Calculated properties

PbCr4S8 (lead chromium sulfide) [F-43m, cubic] was studied in r²SCAN, quasi-harmonic to first order, where its mean linear thermal expansion coefficient at 300 K from r2SCAN equals 9.4 10⁻⁶/K, its average linear thermal expansion coefficient from 300 to 1000 K calculated with r2SCAN equals 10.2 10⁻⁶/K, its mode-averaged Grüneisen parameter at 300 K calculated with the r²SCAN functional equals 0.91 and its thermal pressure coefficient αK_T at 300 K calculated with r²SCAN equals 1.65 MPa/K.